Calculated properties

formula; symmetry; system; method; remark; result
SnPbGe2; #160; -; MACE-MPA-0 (machine-learned potential); -; lowest optical phonon frequency at Γ (imaginary shown as negative) 29.50 cm⁻¹
ordered NiS0.5Se0.5; #187; -; PBEsol; -; lowest optical phonon frequency at Γ (imaginary shown as negative) 93.85 cm⁻¹
Ba2TiPbO6; #38; -; PBEsol; -; lowest optical phonon frequency at Γ (imaginary shown as negative) 75.84 cm⁻¹
SrFBr; #194; -; SevenNet-l3i5 (machine-learned potential); -; lowest optical phonon frequency at Γ (imaginary shown as negative) 59.00 cm⁻¹
CrNbC2; #166; -; SevenNet-0 (machine-learned potential); -; lowest optical phonon frequency at Γ (imaginary shown as negative) 90.02 cm⁻¹
Sr2TlAsI2; #187; -; PET-MAD-S 1.6 (machine-learned potential); -; lowest optical phonon frequency at Γ (imaginary shown as negative) 33.64 cm⁻¹
Ta2Cu; #123; -; SevenNet-l3i5 (machine-learned potential); doubtful: it relaxed to a cell whose proportions differ from the given one's by over 8%; lowest optical phonon frequency at Γ (imaginary shown as negative) 40.50 cm⁻¹
CaF2-type NiSi2; -; +2.4% (001) biaxial strain, out-of-plane dimension fixed; GFN1-xTB (tight binding); -; lowest optical phonon frequency at Γ (imaginary shown as negative) 130.9 cm⁻¹
HfSnO4; #65; biaxially strained by +0.8% in the (100) plane; PBE; -; "lowest optical phonon frequency at Γ (imaginary shown as negative) 117.0 cm⁻¹; average high-frequency dielectric constant 4.573"
TiPtSi; #216; biaxially strained by -0.8% in the (001) plane; PBE; -; "lowest optical phonon frequency at Γ (imaginary shown as negative) 250.3 cm⁻¹; average high-frequency dielectric constant 18.15; zero-frequency electronic refractive index (directional average) 4.260"
FePtPdNi; #47; -; PET-OMat-S (machine-learned potential); -; lowest optical phonon frequency at Γ (imaginary shown as negative) 113.8 cm⁻¹
ordered LiTa0.5Nb0.5S3; #83; -; SevenNet-l3i5 (machine-learned potential); -; lowest optical phonon frequency at Γ (imaginary shown as negative) -120.7 cm⁻¹